Q: What does DFT-r2SCAN give for LiBiO2 in Ibam?
A: The theoretical least direct gap is 2.70 eV.

Task: estimate the DFT-HSE06 result for K2Ti5O8N2 in Cm.
Answer: theoretical least direct gap 3.37 eV

Q: What does DFT-HSE06 give for ordered CaMg0.5Cd0.5S2 in R-3m?
A: The theoretical least direct gap is 4.07 eV.

Task: estimate the DFT-HSE06 result for ordered Na1.5Li0.5SO4 in P-4.
Answer: theoretical least direct gap 6.90 eV, density 2.12 g/cm³ and energy above competing phases 26 meV/atom

Q: What does DFT-HSE06 give for InNbO8P2 in C2/m?
A: The theoretical least direct gap is 2.78 eV.

Q: What does r2SCAN+rVV10 give for AgI3Pb in P-31m?
A: The theoretical least direct gap is 2.76 eV.

Q: What does DFT-HSE06 give for ordered CdAs0.5P1.5 in Pc?
A: The theoretical least direct gap is 2.37 eV.

Task: estimate the DFT-PBE result for B2BaHfO6 in P21/m.
Answer: theoretical least direct gap 3.98 eV